Computed values

formula & space group & functional & result \\
\hline
orthorhombic CaTi2IrO8 & Cmmm, no. 65 & r2SCAN shifted to the HSE06 gap & n_a(589 nm) 2.76; b-axis refractive index at 589 nm 4.15; refractive index for 589 nm light polarised parallel to the c-axis 2.97 \\
orthorhombic Cu2Au8Ge & Immm, no. 71 & DFT-r2SCAN & plasma energy ħω_p 5.76 eV; √⟨v_F²⟩ 8.20 ×10⁵ m/s; electrical resistivity times electron MFP 12.6 ×10⁻¹⁶ Ω m²; lowest free-carrier plasma energy 4.99 eV; maximum plasma frequency 6.48 eV; figure of merit ρλ along the optimal transport axis 9.90 ×10⁻¹⁶ Ω m² \\
hexagonal RbAgSe & P-6m2, no. 187 & r2SCAN+rVV10 & mean Bader charge on rubidium atoms 0.78 e; mean Bader charge on silver atoms 0.13 e; mean Bader charge on selenium atoms -0.91 e \\
CrNiRuGa & F-43m & r2SCAN with spin–orbit coupling & orbital contribution to the Cr magnetic moment with spins oriented along the a axis -0.011 Bohr magnetons; orbital contribution to the Ni magnetic moment with spins oriented along the a axis 0.027 Bohr magnetons; orbital contribution to the Ru magnetic moment with spins oriented along the a axis 0.023 Bohr magnetons \\